DFT results

Q: What does DFT-r2SCAN give for an interstitial H2O (molecular or as 2 OH) in low-density amorphous InGaZnO4 (ρ = 4.75 g/cm³) (charge 0, as two hydroxyls, with O bonded to Zn at 2.00 Å, In at 2.30 Å, In at 2.51 Å, and O bonded to Zn at 2.01 Å, In at 2.19 Å) (remark: a learned potential made the glass)?
A: The maximum harmonic wavenumber ν̃_max of the defect atoms, host held fixed is 3835 cm-1 and the average Bader charge of those O atoms is -1.25 e.